Calculated properties

theta-aluminium oxide [C2/m], point defect V_O, 3-coordinate O site, mean O–Al bond length 1.79 Å, spin-only moments 1 μB (charge +1) and 0 μB (charge 0), charge +1 in a higher-lying local minimum by HSE (remark: one charge is never the lowest (negative U); such energies were too low in their lab check) → vertical luminescence energy for conduction-band electron capture, initial defect charge +1 2.29 eV, vertical photoionisation energy for electron release from charge state 0 5.40 eV, Eem for hole capture at q = 0 (vertical, if radiative) 1.18 eV, vertical optical ionization energy, hole to the valence band, initial charge state +1 4.29 eV
β-silicon nitride, (V_Si–H_i) defect complex, overall spin moment 1 μB when the defect charge is 0, 0 μB when it is -1 by DD-r²SCAN (remark: such values missed their lab check) → vertical luminescence energy for conduction-band electron capture, initial defect charge 0 4.27 eV, vertical photoionisation energy for electron release from charge state -1 6.13 eV, Eem for hole capture at q = -1 (vertical, if radiative) 0.82 eV, vertical optical ionization energy, hole to the valence band, initial charge state 0 2.68 eV
c-indium sesquioxide, (Hf_In–V_O) defect complex, at the In site with 6 O neighbors (average distance 2.19 Å), spin moment 1 μB in the +2 charge state and 0 μB in the +1 charge state by HISS (remark: the pair isn't bound at some charges; the host also self-traps holes; such values missed their lab check) → Eem for hole capture at q = +1 (vertical, if radiative) 2.01 eV
zinc-blende GaSb [F-43m], Cr on Ga's site, net spin 3 μB at charge 0 and 4 μB at charge -1 by HSE (remark: may be a broken-symmetry spin state; such energies were too low in their lab check) → vertical luminescence energy for conduction-band electron capture, initial defect charge 0 0.44 eV, vertical photoionisation energy for electron release from charge state -1 0.62 eV, Eem for hole capture at q = -1 (vertical, if radiative) 0.15 eV, vertical optical ionization energy, hole to the valence band, initial charge state 0 0.32 eV
wurtzite AlN [P63mc], As on N's site, net spin 1 μB at charge +3 and 2 μB at charge +2 by DD-r²SCAN (remark: the spin is unsure; such values missed their lab check) → vertical luminescence energy for conduction-band electron capture, initial defect charge +3 3.10 eV, vertical optical ionization energy, hole to the valence band, initial charge state +3 3.55 eV
4H-SiC [P63mc], B on C's site next to a vacancy of Si, on the hexagonal site of C and the hexagonal site of Si, net spin 0 μB at charge +1 and 1 μB at charge 0 by r²SCAN (remark: one charge is never the lowest (negative U); the same atoms are lower as another defect; the spin is unsure; it has rearranged away from the named sites; such energies were too low in their lab check) → vertical luminescence energy for conduction-band electron capture, initial defect charge +1 0.27 eV, vertical photoionisation energy for electron release from charge state 0 1.32 eV, Eem for hole capture at q = 0 (vertical, if radiative) 1.29 eV, vertical optical ionization energy, hole to the valence band, initial charge state +1 2.34 eV
beta-gallia [C2/m], point defect Ca_Ga, at the Ga site with 6 O neighbors (average distance 2.00 Å), spin moment 1 μB in the 0 charge state and 0 μB in the -1 charge state by HISS (remark: the host also self-traps holes; such values missed their lab check) → Eem for hole capture at q = -1 (vertical, if radiative) 0.06 eV, vertical optical ionization energy, hole to the valence band, initial charge state 0 2.90 eV
ordered Hf0.5Zr0.5O2 [Pc], point defect S_O, O site, CN = 2 Hf + 1 Zr, ⟨d⟩ = 2.11 Å, M = 1 μB (q = +3) and 0 μB (q = +2), metastable geometry for q = +3 by DD-r²SCAN (remark: one charge is never the lowest (negative U); such values missed their lab check) → vertical luminescence energy for conduction-band electron capture, initial defect charge +3 4.15 eV